Calculated properties

optB88-vdW//r2SCAN+rVV10 run on bare Mo(110), reaction Ru(tmm)(CO)3 → Ru(tmm)(CO)2* + CO* (Ru(tmm)(CO)3 = tricarbonyl(trimethylenemethane)ruthenium) at a full inhibitor layer of acetylacetone (enol) (bound by Hacac → C5H7O2* + ½ H2; 3.3 per nm²), 1.54 nm² cell (remark: not checked against measurements) finished: ΔE_r for forming the adsorbed products from the non-interacting reactants = 0.32 eV
r2SCAN+rVV10 run on pristine Ru(0001), reaction RuCp2 → C10H9Ru* + H* (by C-H scission; RuCp2 = bis(cyclopentadienyl)ruthenium) at a full inhibitor layer of 3-hexyne (bound by hexyne → C6H9* + ½ H2; 3.2 per nm²), less one molecule per cell,, in-plane cell area 1.57 nm² (remark: not checked against measurements) finished: ΔE_r for forming the adsorbed products from the non-interacting reactants = 0.11 eV